the tetragonal AlGaAs2 (001) [zincblende (100)]/tetragonal zinc gallium selenide (100) interface was studied in r2SCAN+rVV10 with HSE06 band edges, where its hole barrier from AlGaAs2 into ZnGa2Se4 equals 1.49 eV and its electron barrier from ZnGa2Se4 into AlGaAs2 equals 0.811 eV.
Within r2SCAN+rVV10 with HSE06 band edges, the orthorhombic SrCaSi (100)/rhombohedral alumina (01-12) interface, fit 2 is found to have a hole barrier from SrCaSi into Al2O3 of 4.34 eV and an electron barrier from Al2O3 into SrCaSi of -3.02 eV.
Within r2SCAN+rVV10 with HSE06 band edges, the cubic gadolinium oxide (110)/cubic cesium lead bromide (110) interface (remark: 4f levels left out) is found to have a hole barrier from Gd2O3 into CsPbBr3 of -2.42 eV and an electron barrier from CsPbBr3 into Gd2O3 of 1.95 eV.
Within r2SCAN+rVV10 with HSE06 band edges, the tetragonal Sr4As2O (001)/4H silicon carbide (10-10) interface is found to have a hole barrier from Sr4As2O into SiC of 0.948 eV and an electron barrier from SiC into Sr4As2O of -0.445 eV.
Fm-3m SrO(100) on P-3m1 La2O3(01-11), fit 2 was studied in r2SCAN+rVV10 with HSE06 band edges, where its hole barrier from SrO into La2O3 equals 0.142 eV and its electron barrier from La2O3 into SrO equals -0.357 eV.
F-43m NbFeSb(110) on Pm-3m Ca3BiN(110) was studied in r2SCAN+rVV10 with HSE06 band edges, where its hole barrier from NbFeSb into Ca3BiN equals -0.399 eV and its electron barrier from Ca3BiN into NbFeSb equals 0.149 eV.
Within r2SCAN+rVV10 with HSE06 band edges, the orthorhombic calcium hydride (001)/orthorhombic AlGaN2 (010) [wurtzite (10-10)] interface is found to have a hole barrier from CaH2 into AlGaN2 of -0.261 eV and an electron barrier from AlGaN2 into CaH2 of -0.520 eV.
Within r2SCAN+rVV10 with HSE06 band edges, F-43m NdPdBi(110) on P3121 AlAsO4(01-12) (remark: 4f levels left out) is found to have a hole barrier from NdPdBi into AlAsO4 of 5.03 eV and an electron barrier from AlAsO4 into NdPdBi of -0.991 eV.